Simulation summary

We ran r2SCAN+rVV10, from the optical spectrum on Rb3In2Sb2 (Immm) and found that its free-carrier plasma energy is 1.43 eV.

We ran PBEsol, from the optical spectrum on La2YIr (Pnma) (wavelength: 633, thickness: 10) and found that its free-carrier plasma energy is 2.23 eV.